r2SCAN+rVV10 run on lone Re ad-atom directly on GaN(10-10), with no layer in between (remark: a lower site may have been missed) finished: shortest distance to an N atom at the transition state of the lowest-barrier hop = 1.83 Å, perpendicular height at the transition state for the most favourable hop, referenced to the clean surface's highest atom = 1.72 Å, Bader charge at the transition state for the most favourable hop = 0.34 e, abs(ms) of the adatom from Hirshfeld partitioning, saddle point of the lowest-barrier hop = 2.65 μ_B
r2SCAN+rVV10 run on lone Pb ad-atom directly on TiN(100), with no layer in between (remark: the program warned about an electronic state) finished: minimum adatom–N distance in the ground-state adsorption geometry = 2.30 Å, vertical adatom height in the most favourable adsorption site, referenced to the clean surface's outermost atom = 2.19 Å, Bader charge in the most favourable adsorption site = -0.19 e, abs(μ_spin) on the adatom (Hirshfeld, lowest site) = 0.00 μ_B